SnGe4 (Cm), neutral Ge vacancy (site 8 of 8), 30-atom cell / r2SCAN / average DOS within approximately ±0.4 eV of the Fermi level: 0.208 states/eV per atom